Simulation summary

compound, space group, system, method, remark, result, experiment
tetragonal CoLa2O4, "I4/mmm, No. 139", +1% isotropic strain within the (110) plane, GGA-PBE, -, "density of states within about 0.2 eV of the Fermi level 0.400 states/eV per atom; spin polarisation near the Fermi level -63.14 %; largest spin moment on one atom 1.469 μB; energy relative to the unstrained cell 1.660 meV/atom; mean in-plane stress, positive in tension 2.084 GPa", "unstrained CoLa2O4 (phase not stated): ordered moment 2.9 μB (single crystal, for Co, same in both magnetic phases, not corrected for zero-point reduction, neutron diffraction)"
hexagonal AsGa, "P63/mmc, No. 194", -, GGA-PBEsol, -, density of states within about 0.2 eV of the Fermi level 0.421 states/eV per atom; mean Fermi velocity 8.563 10⁵ m/s; energy relative to the zinc blende structure 297.9 meV/atom, -
tetragonal CMg6NZn2, "P4/mmm, No. 123", "biaxially strained by +1.6% in the (100) plane, cell otherwise fixed", r²SCAN, -, density of states within about 0.2 eV of the Fermi level 0.321 states/eV per atom, -
Ag3Cu3Sn2, Pmm2, -, MS2, -, density of states within about 0.2 eV of the Fermi level 0.268 states/eV per atom, -
ThCu2Pb2, P4/nmm, -, GGA-PBEsol, -, density of states within about 0.2 eV of the Fermi level 0.333 states/eV per atom, -
tetragonal AgOsTaZn, "P4mm, No. 99", external pressure of 8 GPa, r²SCAN, -, density of states within about 0.2 eV of the Fermi level 0.443 states/eV per atom; mean Fermi velocity 4.493 10⁵ m/s, -
NTi, -, at the lattice parameters of HfN, revPBE, -, density of states within about 0.2 eV of the Fermi level 0.549 states/eV per atom; mean Fermi velocity 5.745 10⁵ m/s, -
GePbCSn, P-4m2, -, GGA-PBE, doubtful, density of states within about 0.2 eV of the Fermi level 0.213 states/eV per atom, -